F_i defect in amorphous In-Ga oxide, cation ratio In:Ga = 1:5, charge -1, as a fluoride ion, with F bonded to Ga at 1.96 Å, In at 2.22 Å by DFT-r2SCAN (remark: a learned potential made the glass) -> highest harmonic wavenumber of the defect's atoms, with the host held 390 cm-1, Bader charge of that F -0.79 e
substitutional nitrogen impurity (N_O) in amorphous InGaZnO4, charge -1, as a nitride ion, with N bonded to Ga at 1.85 Å, Ga at 1.88 Å, Zn at 1.98 Å, In at 2.28 Å by DFT-r2SCAN (remark: a learned potential made the glass) -> highest harmonic wavenumber of the defect's atoms, with the host held 763 cm-1, Bader charge of that N -1.62 e
F on O's site in amorphous In-Ga oxide (In:Ga = 3:1), charge -1, as a fluoride ion, with two electrons trapped near it, with F bonded to In at 2.24 Å, In at 2.31 Å, In at 2.31 Å, In at 2.40 Å by DFT-r2SCAN (remark: a learned potential made the glass; in a larger cell the conduction band may take its electrons) -> highest harmonic wavenumber of the defect's atoms, with the host held 318 cm-1, Bader charge of that F -0.82 e
fluorine substituting for oxygen in amorphous indium gallium oxide with In:Ga = 1:2, charge +1, as a fluoride ion, with F bonded to Ga at 1.93 Å, In at 2.26 Å, In at 2.31 Å by DFT-r2SCAN (remark: a learned potential made the glass) -> highest harmonic wavenumber of the defect's atoms, with the host held 436 cm-1, Bader charge of that F -0.80 e
chlorine substituting for oxygen in amorphous gallium zinc oxide with Ga:Zn = 1:5, charge +1, as a chloride ion, with Cl bonded to Zn at 2.36 Å, Zn at 2.49 Å, Zn at 2.52 Å, Zn at 2.54 Å by DFT-r2SCAN (remark: a learned potential made the glass) -> highest harmonic wavenumber of the defect's atoms, with the host held 245 cm-1, Bader charge of that Cl -0.66 e
F_O in amorphous In-Ga-Zn-O (In:Ga:Zn = 2:2:1), charge +1, as a fluoride ion, with F bonded to Ga at 1.86 Å, In at 2.28 Å, In at 2.37 Å by DFT-r2SCAN (remark: a learned potential made the glass) -> highest harmonic wavenumber of the defect's atoms, with the host held 489 cm-1, Bader charge of that F -0.79 e
chlorine substituting for oxygen in amorphous indium zinc oxide with In:Zn = 1:3, charge -1, as a chloride ion, with two electrons trapped near it, with Cl bonded to Zn at 2.43 Å, Zn at 2.62 Å, Zn at 2.70 Å, Zn at 2.75 Å by DFT-r2SCAN (remark: a learned potential made the glass; the ion has left its site, so it's more like an interstitial near a neutral vacancy; in a larger cell the conduction band may take its electrons) -> highest harmonic wavenumber of the defect's atoms, with the host held 247 cm-1, Bader charge of that Cl -0.70 e
interstitial Cl in amorphous In-Ga-Zn-O with an In:Ga:Zn atomic ratio of 1:3:6, charge -1, as a chloride ion, with Cl bonded to Zn at 2.28 Å, Zn at 2.34 Å by DFT-r2SCAN (remark: a learned potential made the glass) -> highest harmonic wavenumber of the defect's atoms, with the host held 280 cm-1, Bader charge of that Cl -0.66 e
N on O's site in amorphous In-Ga-Zn oxide (In:Ga:Zn = 2:1:1), charge -1, as a nitride ion, with N bonded to Zn at 1.86 Å, Zn at 1.88 Å, In at 2.06 Å, In at 2.08 Å by DFT-r2SCAN (remark: a learned potential made the glass) -> highest harmonic wavenumber of the defect's atoms, with the host held 684 cm-1, Bader charge of that N -1.50 e
F_i defect in amorphous In-Zn oxide, cation ratio In:Zn = 1:1, charge -1, as a fluoride ion, with F bonded to In at 2.14 Å, In at 2.29 Å by DFT-r2SCAN (remark: a learned potential made the glass) -> highest harmonic wavenumber of the defect's atoms, with the host held 352 cm-1, Bader charge of that F -0.80 e
interstitial O in amorphous In-Ga-Zn oxide (In:Ga:Zn = 2:3:1), charge -2, as an oxide ion, with O bonded to Ga at 1.84 Å, Ga at 2.00 Å, In at 2.06 Å, Zn at 2.14 Å by DFT-r2SCAN (remark: a learned potential made the glass) -> highest harmonic wavenumber of the defect's atoms, with the host held 665 cm-1, Bader charge of that O -1.31 e
one added water molecule (whole or as two hydroxyls) in amorphous Ga-Zn oxide (Ga:Zn = 1:1), charge 0, as two hydroxyls, with O bonded to Ga at 1.85 Å, Zn at 1.99 Å, Zn at 2.49 Å, and O bonded to Ga at 1.98 Å, Zn at 2.01 Å, Zn at 2.09 Å by DFT-r2SCAN (remark: a learned potential made the glass) -> highest harmonic wavenumber of the defect's atoms, with the host held 3660 cm-1, mean Bader charge of that O -1.31 e
chlorine substituting for oxygen in amorphous indium zinc oxide with In:Zn = 1:2, charge -1, as a chloride ion, with two electrons trapped near it, with Cl bonded to Zn at 2.34 Å, Zn at 2.51 Å, Zn at 2.53 Å, In at 2.88 Å by DFT-r2SCAN (remark: a learned potential made the glass; the ion has left its site, so it's more like an interstitial near a neutral vacancy; in a larger cell the conduction band may take its electrons) -> highest harmonic wavenumber of the defect's atoms, with the host held 237 cm-1, Bader charge of that Cl -0.68 e
Cl_O in amorphous In-Ga-Zn-O (In:Ga:Zn = 1:4:1), charge -1, as a chloride ion, with two electrons trapped near it, with Cl bonded to Ga at 2.44 Å, Ga at 2.46 Å, Ga at 2.55 Å by DFT-r2SCAN (remark: a learned potential made the glass; in a larger cell the conduction band may take its electrons) -> highest harmonic wavenumber of the defect's atoms, with the host held 261 cm-1, Bader charge of that Cl -0.68 e
F on O's site in amorphous In-Ga oxide (In:Ga = 1:1), charge -1, as a fluoride ion, with two electrons trapped near it, with F bonded to Ga at 1.98 Å, In at 2.27 Å by DFT-r2SCAN (remark: a learned potential made the glass) -> highest harmonic wavenumber of the defect's atoms, with the host held 378 cm-1, Bader charge of that F -0.82 e
interstitial O in amorphous In-Ga-Zn-O with an In:Ga:Zn atomic ratio of 1:2:1, charge -2, as an oxide ion, with O bonded to Ga at 1.84 Å, Ga at 1.93 Å, Zn at 2.00 Å by DFT-r2SCAN (remark: a learned potential made the glass) -> highest harmonic wavenumber of the defect's atoms, with the host held 589 cm-1, Bader charge of that O -1.31 e
fluorine substituting for oxygen in amorphous gallium zinc oxide with Ga:Zn = 5:1, charge -1, as a fluoride ion, with two electrons trapped near it, with F bonded to Ga at 1.90 Å, Ga at 1.93 Å by DFT-r2SCAN (remark: a learned potential made the glass) -> highest harmonic wavenumber of the defect's atoms, with the host held 508 cm-1, Bader charge of that F -0.79 e
interstitial Cl in amorphous In-Ga-Zn-O with an In:Ga:Zn atomic ratio of 3:1:1, charge -1, as a chloride ion, with Cl bonded to In at 2.56 Å, Zn at 2.85 Å, In at 2.93 Å by DFT-r2SCAN (remark: a learned potential made the glass) -> highest harmonic wavenumber of the defect's atoms, with the host held 253 cm-1, Bader charge of that Cl -0.69 e
N_O in amorphous In-Ga-Zn-O (In:Ga:Zn = 1:3:2), charge -1, as a nitride ion, with N bonded to Ga at 1.86 Å, Ga at 1.86 Å, Ga at 2.02 Å, In at 2.19 Å by DFT-r2SCAN (remark: a learned potential made the glass) -> highest harmonic wavenumber of the defect's atoms, with the host held 823 cm-1, Bader charge of that N -1.63 e
O_i defect in amorphous In-Zn oxide, cation ratio In:Zn = 5:1, charge -2, as an oxide ion, with O bonded to Zn at 2.08 Å, In at 2.13 Å, In at 2.16 Å, In at 2.20 Å by DFT-r2SCAN (remark: a learned potential made the glass) -> highest harmonic wavenumber of the defect's atoms, with the host held 519 cm-1, Bader charge of that O -1.29 e
N_O in amorphous In-Ga-Zn-O (In:Ga:Zn = 2:1:2), charge -1, as a nitride ion, with N bonded to Zn at 1.90 Å, Zn at 1.90 Å, In at 2.09 Å, In at 2.12 Å by DFT-r2SCAN (remark: a learned potential made the glass) -> highest harmonic wavenumber of the defect's atoms, with the host held 663 cm-1, Bader charge of that N -1.50 e
F_O in amorphous In-Ga-Zn-O (In:Ga:Zn = 5:1:3), charge +1, as a fluoride ion, with F bonded to Zn at 2.00 Å, In at 2.19 Å, In at 2.24 Å by DFT-r2SCAN (remark: a learned potential made the glass) -> highest harmonic wavenumber of the defect's atoms, with the host held 398 cm-1, Bader charge of that F -0.79 e
N_O in amorphous In-Ga-Zn-O (In:Ga:Zn = 4:2:3), charge -1, as a nitride ion, with N bonded to Ga at 1.88 Å, Zn at 1.90 Å, In at 2.15 Å, In at 2.33 Å by DFT-r2SCAN (remark: a learned potential made the glass) -> highest harmonic wavenumber of the defect's atoms, with the host held 643 cm-1, Bader charge of that N -1.57 e